Simulation summary

With DFT-r2SCAN, we obtain for a hafnium atom occupying a tantalum lattice site (site 2 of 2) in LaLuTa2O8 [P2, #3] (1 of 4 replaced) a total spin moment ms of the cell of 1 Bohr magnetons and a maximum site-projected spin moment of 0.322 Bohr magnetons.
Calculations on a nickel atom occupying a cobalt lattice site in HfCo2 [Fd-3m, #227] (1 of 16 replaced) with DFT-PBEsol yield a substitutional energy of -0.11 eV.